First-principles data

At the PBEsol level, ZnTiO3 (space group Cmc21) (remark: without LO-TO splitting) shows a top zone-centre optical mode of 760 1/cm.
At the SevenNet-l3i5 (machine-learned potential) level, Sc3HfGa2C2 (space group P3m1) (remark: without LO-TO splitting) shows a top zone-centre optical mode of 572 1/cm.